{"formula": "(101) surface of α-cristobalite SiO2 bearing 4.9 single silanols per nm², with 4.9 HCl per nm² added", "case": "recoil ejection of HCl from the surface, kick to the intact HCl along the outward normal, no covalent anchoring, H sitting 0.34 Å lower than the highest atom, cell area 1.63 nm², 0 K", "xc": "RPBE on r2SCAN geometries", "remark": "not checked against measurements", "frozen-fragment dissociation energy for loss of neutral HCl [eV]": 0.37}
{"formula": "amorphous indium zinc oxide with an atomic In:Zn ratio of 1:1", "case": "O atom (bonded to 2 In and 2 Zn; to 2 In and 1 Zn without the defect; 3.44 Å from the defect) at an O vacancy with one H 4.2 Å away (charge +1; as H on metal; the missing O was bonded to 3 In and 1 Zn; the metals nearest to the vacant site are In at 2.0 Å, In at 2.3 Å, In at 2.5 Å, Zn at 2.6 Å and Zn at 2.6 Å)", "xc": "LAK on r2SCAN geometries", "remark": "such values missed their lab check; a learned potential made the glass", "nuclear quadrupole coupling constant C_Q of ¹⁷O [MHz]": -2.18}
{"formula": "Si40C44H60 model of a-SiC:H at 42 at% H", "case": "reaction Si-C + CH3OH → Si-OCH3 + H-C of one molecule with one Si-C bond, lowest-lying among such bonds considered", "xc": "r2SCAN+rVV10", "remark": "this method missed its lab check on reaction energies; the glass is a bond-switching model", "E(product) − E(empty glass) − E(free molecule) [eV]": -1.73}
{"formula": "free-standing (-101) slab of monoclinic (P21/c) ZrO2 with 8 cation layers", "case": "after adsorption of 4 H2O per 35 Å² on each of the two surfaces", "xc": "one-shot HSE06 on r2SCAN+rVV10 orbitals and geometries", "remark": "not checked against measurements; some molecules are loosely bound and turn easily; sensitive to the arrangement of H; the k-mesh can miss a band edge", "bulk-referenced electron affinity (average of the two surfaces) [eV]": 2.42}
{"formula": "monoclinic Ga2O3", "case": "K_Ga defect, charge state +2, S = 2, Ga site with 4 O neighbors at 1.84 Å on average, approximate C1 symmetry", "xc": "HSE06", "remark": "a lower, rearranged state exists; the ground state is unsure", "total net spin on gallium atoms [electrons]": -0.08, "total net spin on potassium atoms [electrons]": 0.08, "total net spin on oxygen atoms [electrons]": 4.00}
{"formula": "Hf(OH)2Cl2···H2O precursor complex on the gas-phase protolysis pathway to Hf(OH)3Cl + HCl", "case": "singlet spin state", "xc": "PW6B95-D3(BJ)//ωB97X-D3(BJ)", "remark": "not checked against measurements", "enthalpy relative to the separated reactants at 298 K [kJ/mol]": -57.5}
{"formula": "detachment of the acac ligand from Al(C2H5)2(acac)* on Ni2Al3(10-11) (Al-terminated)", "case": "acac: acetylacetonate", "xc": "optB88-vdW//rev-vdW-DF2", "remark": "the same calculation in rev-vdW-DF2 missed its lab check; no saddle was found on the path", "activation energy along the proposed path, from the adsorbed reactant [eV]": 1.11, "apparent activation energy along the proposed path, relative to the reactant in the gas phase [eV]": -1.81}
{"formula": "antipolar orthorhombic (Pbca) ZrO2 where Sc occupies 6.25% of the cation sites and the O sublattice has 1.56% compensating and 3.12% uncompensated vacancies", "case": "relaxed lattice parameters and positions (zero stress), one Zr30Sc2O61 SQS, no configurational averaging", "xc": "r2SCAN+rVV10", "remark": "not checked against measurements", "relative energy (polar Pca2_1 phase = 0) [meV per formula unit]": -10.5}
{"formula": "V/Cu(110) (single adatom)", "xc": "transition-state theory on PBEsol with r2SCAN+rVV10's prefactor", "remark": "the same calculation in r2SCAN+rVV10 missed its lab check on barriers; the adatom is metastable, as it's lower once it enters or rearranges the surface; the prefactor is assumed, and may be tenfold off", "atomic exchange rate per path, adatom with surface atom, at 25 °C [s⁻¹]": 1.2e+08, "atomic exchange rate per path, adatom with surface atom, at 100 °C [s⁻¹]": 8.5e+08, "atomic exchange rate per path, adatom with surface atom, at 250 °C [s⁻¹]": 8.2e+09, "atomic exchange rate per path, adatom with surface atom, at 400 °C [s⁻¹]": 2.9e+10}
{"formula": "wurtzite GaN", "sg": "P63mc", "case": "Mo on Ga's site, charge +3", "xc": "r2SCAN + T-matrix", "remark": "not checked against measurements; the defect's scattering is probably a little low; a charged defect's resonance can depend on the cell's size", "lowest resonant phonon-scattering frequency, sharp or broad, from the scattering phase shifts [THz]": 6.9}
{"formula": "4H-SiC", "case": "Ru_Si defect, 4H polytype, charge -1, spin 1/2, on the hexagonal site of Si, about Cs symmetry, nucleus: C with 4 Si at 1.88 to 1.90 Å, 4.77 Å from the atom with the most spin, mean of 2 alike", "xc": "PBEsol on HSE06 geometries", "isotropic HFCC for ¹³C [MHz]": 21.2, "axial component b of the carbon-13 hyperfine tensor (A∥ = a + 2b) [MHz]": 1.83, "N↑ − N↓ in the atom's Voronoi cell [electrons]": 0.020}
{"formula": "bromellite (BeO)", "case": "V_O defect, overall spin moment 1 μB when the defect charge is +1, 0 μB when it is 0", "xc": "DD-r2SCAN", "remark": "such values missed their lab check", "PL band width W(0 K) for electron capture by the +1 state [eV]": 0.93, "FWHM at 0 K of the luminescence from hole capture by a centre of charge 0 [eV]": 1.00}
{"formula": "one adsorbed Zn atom on the bare (110) surface of InP", "xc": "transition-state theory on rev-vdW-DF2 with r2SCAN+rVV10's prefactor", "remark": "the same calculation in r2SCAN+rVV10 missed its lab check on barriers; the adatom is metastable, as it's lower once it enters or rearranges the surface", "rate constant k_hop(25 °C) per path, second easiest direction [s⁻¹]": 1600, "rate constant k_hop(100 °C) per path, second easiest direction [s⁻¹]": 200000, "rate constant k_hop(250 °C) per path, second easiest direction [s⁻¹]": 4.8e+07, "rate constant k_hop(400 °C) per path, second easiest direction [s⁻¹]": 1e+09}
{"formula": "interstitial H in amorphous In-Sn oxide (In:Sn = 5:1)", "xc": "DD-PBE0", "remark": "a learned potential made the glass; not checked against measurements; some of its traps are shallow in r2SCAN, and may ionise in a larger cell", "standard deviation across samples of the thermodynamic (+1/-1) transition level, each charge state at its most stable site [eV]": 0.20}
{"formula": "amorphous In-Ga oxide (In:Ga = 1:5)", "case": "O atom (bonded to 1 In and 2 Ga at 1.85 to 2.33 Å), defect-free, quenched sample 7", "xc": "r2SCAN", "remark": "such values missed their lab check; a learned potential made the glass", "nuclear quadrupole coupling constant C_Q of ¹⁷O [MHz]": 5.63, "quadrupolar asymmetry": 0.85}
{"formula": "polar orthorhombic (Pca21) HfO2 with Sc on 12.5% of the cation sites and compensating vacancies on 3.12% of the O sites", "case": "coherently strained (001) film, 0% biaxial, disorder represented by one Hf28Sc4O62 quasirandom cell, single ferroelectric domain, 1-axis long, 3-axis parallel to the fluorite-referenced polarization", "xc": "r2SCAN+rVV10", "remark": "not checked against measurements", "piezoelectric coefficient e33 [C/m²]": -0.94, "piezoelectric coefficient e31 [C/m²]": -0.76, "piezoelectric coefficient e32 [C/m²]": -1.01, "piezoelectric coefficient e15 [C/m²]": -0.03, "piezoelectric coefficient e24 [C/m²]": 0.59}
{"formula": "RhCl2* → RhCl* + Cl* on I-precovered Al/Rh-terminated RhAl(110) (4.9 I/nm²)", "case": "A = 1.01 nm²", "xc": "harmonic transition-state theory on r2SCAN+rVV10//rev-vdW-DF2", "remark": "the same calculation in rev-vdW-DF2 missed its lab check on clean surfaces' barriers; the saddle has no imaginary mode on a rigid slab", "log10 kf(200 °C) in s⁻¹": 10.0, "log10 kf(300 °C) in s⁻¹": 10.5, "log10 kf(400 °C) in s⁻¹": 10.9, "lg(k_rev/s⁻¹) at 300 °C, site-normalised, unit coverages": 5.8}
{"formula": "reaction Ir(MeCp)(chd)* + H* → Ir(chd)* + MeCpH* on Ir(211) precovered with 5.5 H per nm²", "case": "1.82 nm² cell, MeCpH: 1-methylcyclopentadiene, chd: 1,3-cyclohexadiene", "xc": "r2SCAN+rVV10//rev-vdW-DF2", "remark": "the same calculation in rev-vdW-DF2 missed its lab check on clean surfaces' barriers; an adsorbate's ring lies on the surface, and has nearly left its metal; the barrier may be too low, as DFT didn't follow the whole path; a lower path may have been missed", "barrier height from the separately adsorbed reactants [eV]": 0.67}
{"formula": "bulk solid phase of La2O3", "sg": "P-3m1", "case": "etch reaction 1/2 La2O3(s) + 3 HCl(g) + 2 NH3(g) → LaCl3(NH3)2(g) + 1.5 H2O(g)", "xc": "rev-vdW-DF2//r2SCAN+rVV10", "remark": "only r2SCAN+rVV10 has a lab check's verdict", "energy change of the overall reaction per etched atom [eV]": -1.64}
{"formula": "amorphous indium zinc oxide with an atomic In:Zn ratio of 1:2", "case": "In atom (bonded to 5 O and 1 H; to 5 O without the defect; 2.00 Å from the defect) at an O vacancy holding two H (charge +2; as one H on metal and a hydroxyl; the missing O was bonded to 2 In and 1 Zn; nearest metals Zn at 1.9 Å, In at 2.0 Å, In at 2.0 Å, In at 3.2 Å and Zn at 3.9 Å)", "xc": "r2SCAN", "remark": "such values missed their lab check, which had only other elements; a learned potential made the glass", "¹¹⁵In NMR quadrupolar coupling parameter C_Q [MHz]": 156, "quadrupolar asymmetry": 0.33}
{"formula": "wurtzite AlN", "sg": "P6_3mc, no. 186", "case": "Y_Al-Sc_Al pair, charge -1, spin 1/2, about C1 symmetry, nucleus: Al with 4 N at 1.87 to 1.90 Å, 5.31 Å from the atom with the most spin", "xc": "HSE06", "²⁷Al quadrupolar coupling constant [MHz]": 2.37, "η_EFG": 0.57, "N↑ − N↓ in the atom's Voronoi cell [electrons]": 0.007, "s-projected spin magnetization within the atom's PAW sphere [electrons]": 0.003, "p-orbital spin population in the atom's PAW sphere [electrons]": 0.002}
{"formula": "amorphous Ta2O5 with 4.7 OH per nm²", "case": "reaction O-Ti(OiPr)3* + H2O → O-Ti(OH)(OiPr)2* + iPrOH (co-reactant's ligand exchange; following O-H* + Ti(OiPr)4 → O-Ti(OiPr)3* + iPrOH; the grafted Ti is bonded to two O and one OH of the surface), 1.27 nm² cell", "xc": "HSE06-D3(BJ)//r2SCAN+rVV10", "remark": "not checked against measurements; one patch of a glass that a learned potential made", "adsorption energy of the reactant before it reacts (negative values mean binding) [eV]": -0.64, "ΔE_rxn from the separated reactants to the separated products [eV]": 1.06, "reaction energy ΔE, separated reactants → separated products, at the most favorable site found [eV]": 0.16, "reaction energy ΔE, separated reactants → adsorbed products (before desorption) [eV]": 0.24, "energy required to desorb the gaseous product [eV]": 0.81}
{"formula": "Al", "sg": "Fm-3m, no. 225", "case": "random substitution of aluminum by tungsten, mean over directions with stationary atoms, 5.8 defects for every 100 sites of the host lattice", "xc": "r2SCAN + Kubo-Greenwood on PBEsol geometries", "electrical resistivity in the T → 0 limit [micro-ohm cm]": 44.8, "specific residual resistivity of the defects ρ0/c [μΩ cm per % of sites]": 7.8}
{"formula": "Hf(NMe2)4 adsorbed on Pt(111), with a quarter layer of O in fcc hollows (2×2)", "case": "intact molecule, surface coverage 0.94 nm^-2", "xc": "rev-vdW-DF2", "remark": "partly dissociated, with a bond stretched by over 18%; at best metastable, as a reacted form is lower in r2SCAN+rVV10; a bond of the surface opens", "d_min(Hf_ads-O_surf) [Å]": 1.91}